First-principles data

Suzuki-type Li6MgCl8, neutral V_Cl (6-fold site), calculated in a cell of 30 atoms by r2SCAN meta-GGA -> total spin moment m_s of the cell 1 Bohr magnetons, maximum site-projected spin moment 0.018 Bohr magnetons
orthorhombic InGaAl6As8 [Imm2] by PBE+D3 (remark: doubtful: it includes the strain energy of another functional's geometry) -> enthalpy of mixing ΔH_mix from the Amm2 end members GaAl3As4 and InAl3As4 1.533 meV/atom